With GGA-PBEsol, we obtain for tetragonal Co5Ir (space group P4/mmm) a formation energy of 0.07 eV per atom. With MACE-MPA-0 (machine-learned potential), we obtain for tetragonal MnCoNi2Al4 (space group P4/mmm) a lowest optical phonon frequency at Γ (imaginary shown as negative) of 117.4 cm^-1. Measurements on unstrained Ge2As2Te5 (trigonal, P-3m1) find a = 4.084, c = 17.01 Å and a density of 6.3 g/cm³ (X-ray density). Calculations on trigonal Ge2As2Te5 (space group P-3m1) (+1.5% axial strain in the [0001] direction) with r²SCAN+rVV10 yield a unit cell dimension a of 4.105 Å, a unit-cell parameter c of 17.13 Å, a calculated density of 6.198 g/cm3, an average nearest-neighbor distance of 2.888 Å, a shortest bond length from As to its first coordination sphere of 2.829 Å and a d_max from As to its first coordination shell of 3.021 Å. Calculations on monoclinic CaSeO3 (calcium selenite) (space group P2_1/c) ((010) plane strained biaxially by -1.5%) with r²SCANh yield a calculated E_g^dir of 5.869 eV. With WC, we obtain for orthorhombic ordered Rb2MgSn0.5Si0.5 (space group Amm2) a formation energy of -0.05 eV per atom. Calculations on orthorhombic Ni5IrGe3 (space group Amm2) with PBEsol+DMFT yield a calculated E_gap of 0.00 eV. Calculations on rhombohedral TaRuCoAl9 (space group R3) with GGA-PBEsol yield a calculated density of 5.471 g/cm3, an average nearest-neighbor distance of 2.596 Å, a unit cell dimension a of 4.896 Å, a unit-cell parameter c of 25.61 Å and an average Ta-site bond length (12 nearest neighbors) of 2.800 Å. With SCC-DFTB+LJ (tight binding), we obtain for monoclinic C22H12S2 (space group P2_1) (pressurized to 6 GPa) a calculated E_g^dir of 1.570 eV. Calculations on In8As7Sb (space group I-42m) with r²SCAN yield a formation energy of -0.37 eV per atom. With GGA-PBEsol, we obtain for rhombohedral AuTaBr6 (space group R-3) (pressurized to 8 GPa) a m_e* of 1.07 m0. With GGA-PBEsol, we obtain for cubic Cu3SbS4 (space group P-43m) ((110)-plane biaxial strain: -3%, cell clamped out of plane) a DOS near E_F (about ±0.2 eV) of 0.557 states/eV per atom, a strain energy per atom of 7.805 meV atom⁻¹ and a mean in-plane stress σ_∥ (positive = tensile) of -2.196 GPa. Calculations on triclinic C6H5ClN2 (space group P-1) with DSH yield a calculated E_gap of 5.31 eV. With WC, we obtain for hexagonal Ru2Si (space group P6_3/mmc) (remark: doubtful: it includes the strain energy of another functional's geometry) a formation energy of -0.18 eV per atom. With r²SCAN, we obtain for orthorhombic MnRhNiAl (space group Pmmm) a DOS near E_F (about ±0.2 eV) of 0.324 states/eV per atom, a mean magnitude of the group velocity on the Fermi surface of 5.082 10⁵ m/s, a spin polarization near the Fermi level of 38.28 %, a G_Hill of 86.31 GPa, a VRH-averaged elastic modulus E of 223.0 GPa and a largest on-site spin moment of 3.850 μ_B. With HSE, we obtain for trigonal Zr2PdMn3Al2 (space group P3m1) ((10-10) plane strained biaxially by +0.8%) a DOS near E_F (about ±0.2 eV) of 0.260 states/eV per atom, a spin polarization near the Fermi level of -7.38 % and a largest on-site spin moment of 4.106 μ_B. Calculations on monoclinic Zr4HfCrN6 (space group C2/m) with PBEsol+DMFT yield a largest paramagnetic-state d-shell local moment at long times of 1.463 μ_B, a max. d-shell μ_inst of 2.303 μ_B and a quasiparticle mass enhancement factor m*/m_b of 2.435.